DFT results

Q: What does DFT (r2SCAN) give for a neutral Zr vacancy in C15 ZrFe2 [Fd-3m] (24-atom cell)?
A: The density of states within about 0.4 eV of the Fermi level is 0.639 states/eV per atom, the spin polarisation near the Fermi level is -31.51 %, the net spin moment of the cell is 27.58 μB and the largest spin moment on one atom is 2.510 μB.

Q: What does hybrid DFT (HSE06) give for OsCrKO$_6$ [P312, trigonal] (remark: not the ground state)?
A: The computed band gap is 0.8 eV.

Task: estimate the hybrid DFT (HSE06) result for Cu$_{13}$Pd$_2$ [P$\bar{1}$, triclinic].
Answer: density of states within about 0.4 eV of the Fermi level 0.236 states/eV per atom

Task: estimate the DFT-PBEsol result for Mg4La4Zn3CdIn4 [P-43m].
Answer: formation energy -0.4 eV/atom

Task: estimate the rSCAN result for Sn-site In (site 2 of 2) in Sn$_3$Ag$_2$Se$_8$ [C2/m, monoclinic] (1 in 6) (remark: doubtful: it includes the strain energy of another functional's geometry).
Answer: substitution energy 0.0 eV

Task: estimate the DFT (r2SCAN) result for the HfSc$_5$N$_6$ (010) surface [C2/m, monoclinic] (4.7 Å film).
Answer: computed band gap 0.0 eV

Q: What does PET-OMat-S (machine-learned potential) give for Cu$_{16}$Rh$_4$Ti$_3$Ta [P$\bar{4}$3m, cubic]?
A: The bulk modulus is 163 GPa.

Q: What does optB88-vdW give for a neutral H interstitial in NiSn2 [Fm-3m] (24-atom cell)?
A: The density of states within about 0.4 eV of the Fermi level is 0.445 states/eV per atom.